Calculated properties

## tetragonal ordered AlSb$_{0.5}$As$_{0.5}$ in P-4m2, Co$_{\mathrm{i}}$, chemically ordered alloy
DFT-HSE06 results
remark: this charge state isn't settled
closest cobalt–aluminum distance, charge state +1: 2.66 Å